DFT results

crystal; symmetry; theory; shear modulus [GPa]; Young's modulus [GPa]
I6Na2Nb; #148; r²SCAN+rVV10; 6; 16